First-principles data

Formula  Space group  System  Method  Remark  Density of states within about 0.2 eV of the Fermi level [states/eV per atom]  Energy relative to the unstrained cell [meV/atom]
orthorhombic Sn4Ir  Ccce  +1% uniaxial strain along [001]  DFT-PBEsol  doubtful  0.408  1.020